DFT results

| Crystal | Case | Method | Remark | Result |
|---|---|---|---|---|
| amorphous TiO2 | reaction Ti-O + H2 → Ti-H + H-O of one molecule with one Ti-O bond, at one 1.83 Å bond picked for a low transition state, with the attacked Ti bonded to 6 O, and the leaving O to 2 Ti at an angle of 146° to the bond, in the product | r2SCAN+rVV10 | a learned potential made the glass; other bonds change too; reducing the cations instead may be far more favourable; the attacked bond doesn't fully break | Bader atomic charge Q of the attacked titanium centre 2.27 e; Bader charge of the leaving oxygen -1.24 e; q_Bader(attacking H of the molecule) -0.40 e; partial charge (Bader) on the transferred H 0.67 e |
| amorphous phase of SrTiO3 | reaction Ti-O + H2O → Ti-OH + H-O of one molecule with one Ti-O bond, at one 1.78 Å bond picked as typical, with the attacked Ti bonded to 4 O, and the leaving O to 1 Ti and 3 Sr at angles of 99°, 108° and 133° to the bond, in the product | r2SCAN+rVV10 | a learned potential made the glass; other bonds change too; the attacked bond doesn't fully break | Bader atomic charge Q of the attacked titanium centre 2.19 e; Bader charge of the leaving oxygen -1.38 e; QTAIM charge of the molecule's O atom -1.36 e; partial charge (Bader) on the transferred H 0.62 e |